Within PBEsol on HSE06 geometries, the point defect Rh$_{\mathrm{i}}$ in 4H-carborundum (4H polytype, charge +1, spin 1, about C3v symmetry, nucleus: Si with 4 C at 1.88 to 1.89 Å, 3.78 Å from the atom with the most spin, mean of 3 alike) (remark: the ground state is unsure; the isotropic part lacks core polarization) is found to have an isotropic ²⁹Si hyperfine coupling a of -14.2 MHz and an axial ²⁹Si hyperfine coupling b (A∥ = a + 2b) of -0.97 MHz.